DFT results

Within DFT-r2SCAN, TlPt₄Pr in I4/mmm is found to have a volume of 20.6 Å³ per atom.

The (111) surface plane of L12 Al₃Gd was studied in DFT-r2SCAN, where its surface energy equals 1.31 J/m².

Al₅Rh₃NiO in P-4m2 was studied in DFT-r2SCAN, where its energy of formation equals -1.29 eV per atom.

Within DFT-r2SCAN, Sc₂Te₃ (scandium(III) telluride) in C2/m is found to have an energy of formation of -1.44 eV per atom.

The (211) surface of CaNiGe3 in Pm-3n (no spin) was studied in DFT-r2SCAN, where its work function equals 3.87 eV.

Within DFT-r2SCAN, the (11-1) surface plane of TiGeO₄ in P2/c is found to have an ionization potential of 7.66 eV.

Within RPBE, the (110) surface plane of PtPd₃Sb₄ in P2/m (remark: on (110), next to Pd, Pt and Sb) is found to have an energy of H2's fragments side by side in RPBE of 0.42 eV.

The (100) surface of TlSc3S5 in C2/m was studied in the study of adsorption in HSE06+D4 (starting from r2SCAN+rVV10's structures), where its adsorption energy of CO by HSE06+D4 equals -0.72 eV.

The (102) surface of IrCuGa2 in P4/mmm was studied in DFT-r2SCAN, where its surface energy equals 0.93 J/m².

Within B3LYP, BeZn₁₁Cd₁₁MgO₂₄ in P1 is found to have a density of 5.82 g/cm³ and an energy above competing phases of 60 meV/atom.

ThTl₂Te₃ in P2₁/m was studied in r2SCAN+rVV10, where its density equals 7.60 g/cm³, its energy above competing phases equals 19 meV/atom and its cohesive energy equals 4.00 eV/atom.

NbRu₂Ge in I4/mmm was studied in r2SCAN-L, where its energy of formation equals -0.32 eV per atom.